Simulation summary

CdZnGe₂As₄ (space group I4̄) was studied in r2SCAN meta-GGA, where its magnetic moment per atom equals 0.00 μ_B/atom.
Within r²SCAN+rVV10, Ba₈Pd₂Au₃ (space group C2/m) is found to have a shear modulus G of 8 GPa and a Young's modulus (Y) of 21 GPa.
SrSc11Zr4N16 (space group I4/mmm) was studied in r2SCAN meta-GGA, where its ΔEf equals -2.04 eV/atom.
the Ti₂TcPd₅ (111) surface (space group Pmmm) was studied in r2SCAN meta-GGA, where its E_vac − EF equals 4.33 eV.
Within r2SCAN meta-GGA, the LaScGe (001) surface (space group I4/mmm) is found to have an E_vac − EF of 2.28 eV.
Within r²SCAN+rVV10, with faces that a learned potential relaxed and DFT didn't, La₅Ni₃Ga₂Si₃IF (space group R3m) is found to have a formation energy of a 5 nm nanoparticle from MLIP-relaxed slabs (no DFT relaxation) of -1.021 eV/atom.
Within r2SCAN meta-GGA, IrOsSbTeSeS (space group Pc) is found to have an atomic volume of 19.4 Å^3/atom.
CuNiAsO4 (space group Cmcm) was studied in r²SCAN+U, where its D_calc equals 5.72 g/cm3 and its ΔE vs. competing phases equals 66 meV atom⁻¹.